First-principles data

amorphous form of Ru₃₇Ta₃₇N₂₆, without spin, neighbours within 0.45 Å of the summed covalent radii by DFT-r2SCAN (remark: a learned potential made the glass) -> average coordination number of N by Ru 1.02, average coordination number of N by Ta 4.00, average coordination number of Ru by N 0.72, N_Ru-Ru (mean coordination number) 5.47, average coordination number of Ru by Ta 5.88, average coordination number of Ta by N 2.80